DFT results

## bcc Mo bicrystal with Pd at its Σ3 (110) twist boundary, Γ = 1/0.84 atoms/nm²
DFT (r2SCAN) results
remark: only its sign was checked against measurements
change in ideal work of separation per segregant atom, Rice-Wang thermodynamic model, segregant remaining at its as-fractured site (negative if embrittling): -0.76 eV
change in work of separation per area, solute retained at the site exposed by cleavage: -0.14 J/m²

## O in fcc Cu at the Σ = 11 symmetric tilt boundary, GB plane (332), rotation axis [1-10], Γ = 1/1.20 atoms/nm²
DFT (PBEsol) results
remark: only its sign in r2SCAN was checked against measurements
solute-induced change in the work of separation per solute atom in the Rice-Wang model, lowest-energy site on either fracture surface (negative = embrittling): -1.24 eV

## P at the (10-12)[1-210] symmetric tilt grain boundary in hcp Ru, one solute atom per 0.69 nm²
RPBE results
remark: only its sign in r2SCAN was checked against measurements
change in ideal work of separation per segregant atom, Rice-Wang thermodynamic model, segregant remaining at its as-fractured site (negative if embrittling): -0.14 eV

## Si at the fcc Rh Σ5 (310)[001] symmetric tilt GB, Γ = 1/0.91 atoms/nm²
RPBE results
remark: only its sign in r2SCAN was checked against measurements
change in ideal work of separation per segregant atom, Rice-Wang thermodynamic model, segregant remaining at its as-fractured site (negative if embrittling): 0.29 eV